DFT results

VCrRuGe (F-43m, #216) was studied in DFT (r2SCAN), where its quadratic spin-wave dispersion coefficient equals 2100 meV Å² and its exchange stiffness coefficient equals 16 pJ/m. Within DFT (r2SCAN), the Mössbauer hyperfine parameters of 193Ir in Mg4IrPdGe2 (P-6m2, #187) is found to have a quadrupole splitting ΔE_Q of Ir of 0.74 mm/s, a principal EFG component V_zz at the Ir site of 4.82 ×10²¹ V/m² and an asymmetry parameter η of the Ir EFG tensor of 0.00. Within DFT (r2SCAN), NiAuZn2 (I4/mmm) is found to have a principal EFG component V_zz at the Au site of 11.2 ×10²¹ V/m² and an asymmetry parameter η of the Au EFG tensor of 0.00. A potassium-for-gold substitution (K(Au)) in Au2(SeO3)2(SeO4) (Cmc21, #36) (in equilibrium with the host's decomposition products) was studied in r2SCAN+rVV10 with HSE06 band edges (remark: further charges may be stable), where its defect formation enthalpy with the Fermi energy at midgap equals 4.08 eV. Ba7PtAu4 (Cm, #8) was studied in DFT (r2SCAN), where its principal EFG component V_zz at the Pt site equals -2.60 ×10²¹ V/m² and its asymmetry parameter η of the Pt EFG tensor equals 0.53. A selenium vacancy (V(Se)) in Sb2SeS2 (R-3m, #166) was studied in hybrid DFT (HSE06) (remark: further charges may be stable), where its (0/2+) charge transition level above the VBM equals 0.75 eV and its (0/2+) charge transition level below the CBM equals 0.13 eV. Na3Cr2US6 (C2/m, #12) was studied in hybrid DFT (HSE06), where its computed E_gap equals 0.54 eV. Within r2SCAN+SOC, Cu3Au-type MnPd3 is found to have a magnetocrystalline anisotropy energy per unit volume of -0.070 MJ/m³ and a magneto-crystalline anisotropy energy E_MCA of -0.026 meV per magnetic atom. Within r2SCAN+SOC, Na5CrCl8 (Cmmm) is found to have an orbital magnetic moment of chromium with spins along the b axis of -0.015 μB and a chromium orbital moment m_orb for S ∥ a of -0.017 μB. BiBr3 (C2/m) was studied in r2SCAN+rVV10, where its rms displacement u_rms of Bi along [100] at T = 298 K equals 0.145 Å, its root-mean-square displacement of bismuth atoms along b at 298 K equals 0.144 Å, its 298 K rms displacement ⟨u_c²⟩^(1/2) of bismuth atoms equals 0.158 Å, its rms displacement u_rms of Br along [100] at T = 298 K equals 0.186 Å, its root-mean-square displacement of bromine atoms along b at 298 K equals 0.186 Å and its 298 K rms displacement ⟨u_c²⟩^(1/2) of bromine atoms equals 0.171 Å. Within DFT (r2SCAN), La4Rh3Au (Pmm2) is found to have a principal EFG component V_zz at the Au site of 21.8 ×10²¹ V/m², an asymmetry parameter η of the Au EFG tensor of 0.23, a size of the Au NMR quadrupolar coupling C_Q of 289 MHz and an Au NQR frequency ν_NQR (highest line) of 146 MHz. Within r2SCAN+SOC, V4MnAl (C2/m, #12) is found to have an orbital moment per Mn atom for M ∥ [0.21 0 1] of 0.011 μB and an orbital magnetic moment of manganese with spins along the b axis of 0.013 μB.